First-principles data

We ran r2SCAN+rVV10 on Cs2HgS2 (Cmmm) and found that its volume is 38 Å³/atom.
When Zr2VSi (P-421m) is calculated with DFT (r2SCAN), the volume is 18 Å³/atom.
When LiTi2VS4 (P-3m1) is calculated with DFT (r2SCAN), the net magnetic moment is 0.0 μB/atom.
When VCr2CAs (Cmcm) is calculated with DFT (r2SCAN), the bulk modulus is 144 GPa.